Computed values

1. isolated system of one neutral cobalt atom and one neutral rhenium atom, lowest electronic state found, spin-unrestricted: scalar-relativistic r2SCAN net number of unpaired spins (0.3 Å apart) 2, net number of unpaired spins (0.35 Å apart) 2, net number of unpaired spins (0.4 Å apart) 2, net number of unpaired spins (0.45 Å apart) 2, net number of unpaired spins (0.5 Å apart) 2, net number of unpaired spins (0.6 Å apart) 4
2. Al3Sc [Pm-3m], Ag migration by the vacancy mechanism, on Al's site, paired with a vacancy of Al: RPBE on r2SCAN geometries (remark: the same calculation in r2SCAN missed its lab check) activation energy of diffusion at a fixed vacancy concentration 1.02 eV
3. isolated W adatom on Ta(110) whose top layer contains In at a fraction of 1/4: r2SCAN+rVV10 (remark: this method missed its lab check on metal adatoms; the added element's arrangement is assumed) adsorption energy from the free atom (negative if bound) -5.793 eV
4. decomposition of surface-bound SiCl3OH to surface-bound SiCl3 and OH on silicon-terminated Mo3Si(110): harmonic transition-state theory on rev-vdW-DF2 (remark: this method missed its lab check on barriers; the barrier may be too low, as DFT didn't follow the whole path; DFT didn't follow the whole path) log10 of the forward rate constant in s⁻¹ (200 °C) 9.1, log10 of the forward rate constant in s⁻¹ (300 °C) 9.5, log10 of the forward rate constant in s⁻¹ (400 °C) 9.9, log10 of the backward rate constant in s⁻¹ (300 °C, per site at unit coverages) 3.4, log10 of the reaction probability per collision from the gas (300 °C) -2.8